DFT results

Within SevenNet-0 (machine-learned potential), NaInSnF6 [P312] (+1% biaxial strain in the (0001) plane, other dimensions held) is found to have a total energy per atom referenced to zero strain of 0.710 meV atom⁻¹ and an average in-plane stress (tensile positive) of 0.594 GPa.

Within PET-OMat-S (machine-learned potential), orthorhombic V₂TaSn [Cmcm] (-0.75% (001) biaxial strain) is found to have a volume of 16 Å3/atom.

bcc barium metal (-1.5% (001) biaxial strain) was studied in DFT-PBEsol, where its ρph(300 K) in the ab plane equals 31.27 micro-ohm cm, its phonon contribution to the c-axis resistivity at 300 K equals 30.79 micro-ohm cm, its total EPC strength λ equals 0.282 and its electron mean free path λ (300 K) equals 8.836 nm. When unstrained Ba (Im-3m) is measured, the resistivity is 34.3 μΩ cm (300 K, 99.5% purity). When unstrained Ba (bcc, Im-3m) is measured, the resistivity is 34 μΩ cm (300 K).

Within PET-MAD-S 1.6 (machine-learned potential), monoclinic Cs₂Au₂Zn₂Te₃Se [Cm] is found to have an E_form of -0.8 eV atom⁻¹.

hexagonal YNi₃Mn₂ [P6/mmm] was studied in DFT-r2SCAN, where its E_form equals -0.3 eV atom⁻¹.

rhombohedral barium hexafluorogermanate [R3̄m] was studied in DFT-HSE06, where its calculated energy band gap equals 8.5 eV.

ZnIn2S2Se2 [P1] (at 4 GPa) was studied in PET-OMat-S+D3(BJ) (machine-learned potential), where its volume equals 23 Å3/atom.

Within r²SCAN+SOC, tetragonal Hg₂SnPbAs₄ [I4̄2m] is found to have a density of states N(E) averaged over approximately EF ± 0.2 eV of 0.126 states/eV per atom.

Within DFT-r2SCAN, BiSO [I4/mmm] is found to have a direction-averaged hole mass mh (harmonic mean) of 0.323 m0.

Within DFT-PBEsol, trigonal InAl₃N₂As₂ [P3m1] (P = 5 GPa) is found to have a density of states N(E) averaged over approximately EF ± 0.2 eV of 0.085 states/eV per atom.

Within DFT-HSE06, 8H-silicon carbide [P6₃mc] is found to have a calculated energy band gap of 2.7 eV. Experimentally, it has a band gap of 2.86 eV (8H, indirect, exciton gap).

rhombohedral Zr₃C₂ [R3̄c] was studied in SCAN+rVV10, where its calculated energy band gap equals 0.0 eV.